DFT results

Task: estimate the r2SCAN+rVV10 result for a (0001) slab of rhombohedral Pb3Ba (R-3m) (film 22.9 angstroms in thickness) (remark: doubtful: it includes the strain energy of another functional's geometry).
Answer: γ_surf 0.51 J/m²